Simulation summary

[r²SCAN+U] La2CoMnO6 (P21/c): maximum atomic magnetic moment μ_max = 2.68 μ_B
[r²SCAN] Mg4Pt3H6 (Im-3m, #229): ρ = 8.29 g cm⁻³, formation energy with respect to competing phases = -60 meV atom⁻¹, E_coh = 3.47 eV atom⁻¹, total density of states (TDOS) at E_F = 0.13 per eV per atom
[r²SCAN] Zr5S9Cl2 (C2/m, #12): ρ = 3.37 g cm⁻³, formation energy with respect to competing phases = 37 meV atom⁻¹, E_coh = 5.41 eV atom⁻¹
[HSEsol] K4YAc6Cl25 (Pm): formation energy from the elements = -2.58 eV atom⁻¹